{"formula": "CuAu-I ordered InGaAs2", "sg": "P-4m2", "case": "Sn on In's site next to interstitial H, In and Ga in alternate (001) planes (the real alloy is mostly random), charge 0, Cs symmetry", "xc": "r2SCAN meta-GGA", "bond length H-Sn (at the defect, 64-site cell, one k-point) [Å]": 1.815, "net spin moment [μB]": 0}